## WGeSi, (110)-oriented film, ~14 Å thick, outermost Ge replaced by Sn
DFT-PBEsol results
work function: 4.51 eV

## Ga3Al2P5(010) slab (Cm), 5.7 Å slab
DFT (LDA) results
mean distance to the nearest neighbour: 2.319 Å
distance between the film's outermost nuclei: 4.237 Å
shortest distance between two atoms: 2.298 Å

## ScAlN2(110) slab (P4/mmm), 6.4 Å slab
DFT (r2SCAN) results
electron affinity: 1.97 eV

## VMo3N4 (P-3m1), ε_biaxial = -1%, strain plane (0001)
DFT-PBEsol results
lattice constant a: 2.787 Å
lattice constant c: 11.14 Å

## Sr6Ca5La3 (Pm)
WC results
density of states within about 0.4 eV of the Fermi level: 1.430 states/eV per atom
energy of mixing from Sr3Ca4 and Sr3La4 in the R3m structure: 50.01 meV/atom

## NaLiCl2(110) slab (P4/mmm), 13.4 Å slab
DFT-PBE results
theoretical smallest direct gap: 5.375 eV

## Cu3Au-type PdAu3(111) slab, 7.0 Å slab
DFT-PBEsol results
work function: 5.37 eV

## β-LiGaO2(100) slab, 8.1 Å slab
PW91 results
electron affinity: 3.73 eV

## half-Heusler MgNiBi(110) slab (F-43m), 4.4 Å slab
DFT-PBE results
surface energy: 0.76 J/m²

## Cu4Al(10-11) slab (R-3m), 4.5 Å slab
DFT (r2SCAN) results
remark: doubtful: it includes the strain energy of another functional's geometry
surface energy: 1.43 J/m²

## TiCl3, sheet
DFT-PBE results
work function: 5.17 eV

## NbSnTe4 (P2/m)
PBE+D3(BJ) results
density of states within about 0.4 eV of the Fermi level: 0.514 states/eV per atom

## Ge2ZrTiO8 (P2/m)
hybrid DFT (HSE06) results
theoretical band gap: 2.93 eV

## In5GaSe5S (Cm)
PET-OMat-S+D3(BJ) (machine-learned potential) results
shear modulus (Hill average): 16.06 GPa
Young's modulus (Hill average): 40.56 GPa
Poisson's ratio (Hill average): 0.263

## AlBSb2 (R3m), Si substituting for B, 1 in 7
DFT (LDA) results
density of states within about 0.4 eV of the Fermi level: 0.160 states/eV per atom

## Ti3CN2(10-10) slab (P-3m1), 5.2 Å slab
DFT (r2SCAN) results
work function: 3.88 eV